DFT results

[r2SCAN meta-GGA] BaTa2O6 (C2/m): electron effective mass along the b axis = 0.59 m0, electron effective mass at 2° from the normal to the bc plane = 1.7 m0, conduction-band effective mass at 2° from the c axis = 7.0 m0
[r2SCAN meta-GGA] Ba4Nb2TcO12 (R3m, no. 160): m_e* in the ab plane = 9.8 m0, m_e*[001] = 19 m0
[r2SCAN+rVV10] PdBrF (R-3m, no. 166): m_e* in the ab plane = 1.1 m0, m_e*[001] = 1.4 m0
[r2SCAN+rVV10] C12H24Cl2CuMn2N4O8 (P-1, no. 2): conduction-band effective mass along the [110] axis = 9.4 m0
[r2SCAN+rVV10] C6H11Cd2Cl5N2O3 (P-1, no. 2): electron effective mass at 23° from [1−10] = 5.2 m0, electron effective mass at 12° from [110] = 7.9 m0, conduction-band effective mass at 10° from the c axis = 17 m0
[r2SCAN+rVV10] Sb2Te3 (C2/m): electron effective mass at 7° from [10−1] = 0.067 m0, electron effective mass along the b axis = 0.94 m0, electron effective mass at 14° from [101] = 1.3 m0
[r2SCAN+rVV10] Th(SO4)(TeO3) (P21/c): electron effective mass at 9° from [10−1] = 4.5 m0, electron effective mass along the b axis = 4.9 m0, electron effective mass at 8° from [101] = 23 m0
[r2SCAN+U] ZnNi4O8 (R-3m): m_e* in the ab plane = 1.1 m0, m_e*[001] = 1.7 m0